[mBEEF] ordered FeAsTe0.25Se0.75 (P1, #1) (remark: doubtful: it includes the strain energy of another functional's geometry): mixing energy relative to FeAsTe and FeAsSe in the P21/c structure = 16.32 meV/atom